Simulation summary

At the r2SCAN level, LaScZn₁₇ (R3m) shows a La 5d partial density of states at the Fermi level per eV per La atom of 0.64, a La 4f partial density of states at the Fermi level per eV per La atom of 0.078, a Sc 3d partial density of states at the Fermi level per eV per Sc atom of 0.82 and a Zn 3d partial density of states at the Fermi level per eV per Zn atom of 0.005.